When a sheet of BiTeCl (P63mc) (2 layers) is calculated with r2SCAN+D3(BJ), the hole mass (harmonic mean over directions) is 1.499 m_e.
We ran LDA on a (110)-oriented surface of Ir₅MoV₄ (P4/mmm, no. 123) (5.8 Å slab) (remark: doubtful: it includes the strain energy of another functional's geometry) and found that its surface energy is 3.9 J/m2.
When a neutral missing gallium atom (3-fold site) in Ga₃Mo (P4₂/mnm, no. 136) (supercell size: 32 atoms, chemical potential limit: Ga-rich) is calculated with r2SCAN+rVV10, the formation energy is 2.6 eV.
We ran BEEF-vdW on Cl substituting for S in a sheet of Cu2VS4 (1 in 16) and found that its work function is 6.2 eV.
When the (10-10) surface of TiPdAl (P63/mmc) (11.5 Å film) is calculated with r2SCAN+SOC, the density of states within about 0.2 eV of the Fermi level is 0.856 states/eV per atom.
We ran MGGAC on a (100)-oriented surface of BaScSi (P4/nmm, no. 129) (9.5 Å slab) and found that its density of states within about 0.2 eV of the Fermi level is 1.170 states/eV per atom.
We ran r2SCAN+D3(BJ) on Se substituting for Br in PtBr2I2 (C2/m) (1 in 10) and found that its lattice constant a is 8.305 Å, its lattice constant b is 9.106 Å, its lattice constant c is 3.961 Å, its mean distance from the doped site to its nearest neighbour is 2.447 Å and its change in volume per atom is -0.366 %.
When a (100)-oriented surface of BaNi₃P₂ (C2/m, no. 12) (6.6 Å slab) is calculated with MS-B86bl, the work function is 2.2 eV.
We ran HSE06 on AuBiInNi₃ (P3m1, no. 156) (remark: doubtful: it includes the strain energy of another functional's geometry) and found that its formation energy is 0.0 eV/atom.
We ran r2SCAN on Ni₄P₄Ta₅ (P-1, no. 2) and found that its lattice constant a is 3.503 Å, its lattice constant b is 7.209 Å and its lattice constant c is 7.209 Å.
We ran optB88-vdW on a (100)-oriented surface of RuV₄W (Cmmm, no. 65) (6.3 Å slab) (remark: doubtful: it includes the strain energy of another functional's geometry) and found that its surface energy is 3.1 J/m2.
We ran PBEsol on a neutral missing germanium atom in Ba₂GeTe₅ (Cm, no. 8) (32-atom cell, chemical potentials of the pure elements) and found that its formation energy is 0.6 eV.